DFT results

RPBE predicts that a near-interface Si dangling bond with three Si back-bonds at HfO<sub>2</sub>/Si(001) (0.7 Å into the Si from interface 2, the lower (001) face of Si against HfO2, total charge 0, reaction: among the atoms of Si-H + HCl, a step that breaks Si-H, O-H and Hf-Cl and forms Si-Cl, Hf-Cl, Hf-H and H-H) (remark: one path at one site in one model; not checked against measurements) has an initial-state energy E<sub>IS</sub> referenced to the isolated neutral passivated dangling bond and HCl(g) of 0.58 eV and an E<sub>FS</sub> relative to isolated neutral passivated site + HCl(g) of 0.41 eV.